{"compound": "dangling bond of C3≡Si• type near the SiO2 interface with both polar faces of 4H-SiC (model 3)", "system": "0.6 Å into the 4H-SiC from interface 1, the Si face, (0001), of 4H-SiC against SiO2, total charge 0, reaction: Si• + H2O → Si-OH + H", "method": "LC-ωPBE", "remark": "one path at one site in one model; the released atom ends up bonded, not free; not checked against measurements", "energy of the initial state relative to the neutral dangling bond alone and H2O in the gas [eV]": -0.02, "energy of the final state relative to the neutral dangling bond alone and H2O in the gas [eV]": -2.70}